First-principles data

compound; symmetry; method; mean electron mass [electron masses]
Ba6Bi2SbP; P21/c, monoclinic; r2SCAN+rVV10; 0.23